## La2ScRh4Sb3 (space group P-4m2)
r2SCAN results
incompressibility: 117 GPa

## ZrPdBaTe₃ (space group P2₁/m, No. 11)
r²SCAN+rVV10 results
incompressibility: 49 GPa